compound	case	functional	remark	segregation energy from the film's middle (negative if favorable) [eV per Lu]
T-phase (P42/nmc) HfO2 (101) film with 6 layers of metal ions and vacuum on both sides	indexed on a 3.6 × 3.6 × 5.2 Å cell, bare, doped with 2 Lu for Hf and 1 O vacancy per 45 Å² cell, dopants in the outermost cation layer	r2SCAN+rVV10	this method missed its lab check; the doped film is only metastable; includes the doped film's leaving its phase with the dopants in the middle	-0.098